Mg4ZnGa (R-3m); DFT (r2SCAN); daylight through a 10 nm film 29 %; width of hyperbolic range 0.00 eV; mean interband ε2 from 800 to 2500 nm 31